Formula & Symmetry & Case & Method & Result \\
\hline
rutile SnO2 & P42/mnm & interstitial N & r2SCAN, against HSE06's band edges & defect donor level below the conduction band edge 0.84 eV; acceptor ionisation energy (EA − EV) 2.62 eV \\
In4GeS4 & #205 & indium-site magnesium & r2SCAN, against HSE06's band edges & defect donor level below the conduction band edge 1.12 eV; acceptor ionisation energy (EA − EV) 0.89 eV; depth of the defect's deepest level from the nearer band edge 0.89 eV; photon energy ħω_max at the maximum of the defect emission band 0.64 eV; classical capture barrier 0.17 eV \\